Formula	Space group	System	Theory	Remark	Lowest zone-center optical phonon frequency (negative if imaginary) [cm^-1]
LiIn	#227	-	PBE	-	122.8
La2BiAl3O9	Cmmm	-	SevenNet-0 (machine-learned potential)	-	-143.0
ordered ZnSe0.5Te0.5	#160	-3% equibiaxial strain in (0001)	PET-MAD-S 1.6 (machine-learned potential)	-	53.45
ScYN2	#123	-	PBEsol	-	-147.4
WC-type NbN	P-6m2	-0.8% biaxial strain in the (0001) plane	PBE	-	515.1
Mg5S3SeTe	Imm2	-	MACE-MPA-0 (machine-learned potential)	-	47.41
MoSSe	-	sheet, -1.5% biaxial strain in its plane	r2SCAN	-	135.5
α-Ga	-	-	PET-OMat-S (machine-learned potential)	-	63.19
Mg5HgSe2Te4	#156	-	PBE	-	18.68
ZrS2	P21/c	-	PET-OMat-S (machine-learned potential)	-	58.89
ordered Cd0.5Zn0.5O	#160	+2% uniaxial strain parallel to [0001]	PBE	-	65.14
Cr3GaP	Pm-3m	-	LDA	-	-65.90
HfNbN2	#141	-	PET-OMAD-S (machine-learned potential)	-	-165.5
ordered Ca0.5Sr0.5TiO3	#38	-	rigid-ion Morse (force field)	doubtful	107.5
Zr3Si3N8	#146	-	PET-OMat-S+D3(BJ) (machine-learned potential)	-	105.4
wurtzite SiGe	P63mc	+2% biaxial strain in the (0001) plane	PET-OMat-S (machine-learned potential)	-	72.88